Simulation summary

V2NbGe6 (C222), biaxially strained by -2.25% in the (010) plane
functional: SevenNet-0 (machine-learned potential)
energy relative to the unstrained cell: 11.86 meV/atom
mean in-plane stress, positive in tension: -5.505 GPa

Pt5FeV2 (Cmmm)
functional: TM
remark: doubtful
density of states within about 0.2 eV of the Fermi level: 0.758 states/eV per atom
spin polarisation near the Fermi level: -46.29 %
largest spin moment on one atom: 2.823 μB